Calculated properties

With HSE06 hybrid DFT, we obtain for Pt4Ag2Se7S [C2] (pair in the close arrangement) (remark: doubtful: it includes the strain energy of another functional's geometry) a defect–defect interaction energy (negative if attractive) of -0.023 eV. With DFT (PBEsol), we obtain for Sr2Ag2Ge [C2/c] a Θ_D (elastic) of 202.8 K. Calculations on AuIn2SnBi (11-20) [P3m1] (9.0 Å thick) with DFT-LDA (remark: doubtful) yield a D(E) averaged from about 0.2 eV below to about 0.2 eV above E_F of 0.392 states/eV per atom. Calculations on Pt2Te3 [C2/m] with r2SCAN meta-GGA yield a lattice parameter a of 6.965 Å, a unit-cell edge length b of 4.022 Å and a unit-cell parameter c of 17.90 Å.